DFT results

Q: What does r2SCAN give for In₂Ag₆Mg₃ [#12]?
A: The ratio of absorption cross-section to particle volume for a small sphere suspended in water at wavelengths of 400 to 700 nm is 12 μm²/μm³ and the ratio of absorption cross-section to particle volume for a small sphere suspended in water at wavelengths of 700 to 1350 nm is 4.4 μm²/μm³.

Task: estimate the r2SCAN result for Ga₂Cu₄TiSc [#123].
Answer: ratio of absorption cross-section to particle volume for a small sphere suspended in water at wavelengths of 400 to 700 nm 13 μm²/μm³ and ratio of absorption cross-section to particle volume for a small sphere suspended in water at wavelengths of 700 to 1350 nm 6.6 μm²/μm³

Q: What does r2SCAN give for MgPd8P2 [C2/m]?
A: The ratio of absorption cross-section to particle volume for a small sphere suspended in water at wavelengths of 400 to 700 nm is 20 μm²/μm³ and the ratio of absorption cross-section to particle volume for a small sphere suspended in water at wavelengths of 700 to 1350 nm is 5.5 μm²/μm³.

Task: estimate the r2SCAN result for AuPt₂Ti [#123].
Answer: ratio of absorption cross-section to particle volume for a small sphere suspended in water at wavelengths of 400 to 700 nm 6.9 μm²/μm³ and ratio of absorption cross-section to particle volume for a small sphere suspended in water at wavelengths of 700 to 1350 nm 2.7 μm²/μm³

Task: estimate the r2SCAN result for PdRhHfSc [#216].
Answer: ratio of absorption cross-section to particle volume for a small sphere suspended in water at wavelengths of 400 to 700 nm 25 μm²/μm³ and ratio of absorption cross-section to particle volume for a small sphere suspended in water at wavelengths of 700 to 1350 nm 6.9 μm²/μm³

Task: estimate the r2SCAN+rVV10 result for PtPdSr₆ [#38].
Answer: ratio of absorption cross-section to particle volume for a small sphere suspended in water at wavelengths of 400 to 700 nm 45 μm²/μm³ and ratio of absorption cross-section to particle volume for a small sphere suspended in water at wavelengths of 700 to 1350 nm 7.7 μm²/μm³

Task: estimate the r2SCAN result for PdTi₂Si₂ [#12].
Answer: ratio of absorption cross-section to particle volume for a small sphere suspended in water at wavelengths of 400 to 700 nm 15 μm²/μm³ and ratio of absorption cross-section to particle volume for a small sphere suspended in water at wavelengths of 700 to 1350 nm 5.2 μm²/μm³

Task: estimate the r2SCAN result for Zn₆Ag₅Pt [#71].
Answer: ratio of absorption cross-section to particle volume for a small sphere suspended in water at wavelengths of 400 to 700 nm 28 μm²/μm³ and ratio of absorption cross-section to particle volume for a small sphere suspended in water at wavelengths of 700 to 1350 nm 0.92 μm²/μm³

Task: estimate the r2SCAN result for EuRh2 [Fd-3m].
Answer: ratio of absorption cross-section to particle volume for a small sphere suspended in water at wavelengths of 400 to 700 nm 16 μm²/μm³ and ratio of absorption cross-section to particle volume for a small sphere suspended in water at wavelengths of 700 to 1350 nm 3.6 μm²/μm³

Q: What does r2SCAN give for SnFeRh₂ [#225]?
A: The ratio of absorption cross-section to particle volume for a small sphere suspended in water at wavelengths of 400 to 700 nm is 11 μm²/μm³ and the ratio of absorption cross-section to particle volume for a small sphere suspended in water at wavelengths of 700 to 1350 nm is 3.7 μm²/μm³.

Q: What does r2SCAN give for Zn₂Pd₄Ti₃ [#12]?
A: The ratio of absorption cross-section to particle volume for a small sphere suspended in water at wavelengths of 400 to 700 nm is 13 μm²/μm³ and the ratio of absorption cross-section to particle volume for a small sphere suspended in water at wavelengths of 700 to 1350 nm is 4.0 μm²/μm³.

Q: What does r2SCAN give for Ga₂Rh₅Ca₂Sb [#127]?
A: The ratio of absorption cross-section to particle volume for a small sphere suspended in water at wavelengths of 400 to 700 nm is 20 μm²/μm³ and the ratio of absorption cross-section to particle volume for a small sphere suspended in water at wavelengths of 700 to 1350 nm is 4.9 μm²/μm³.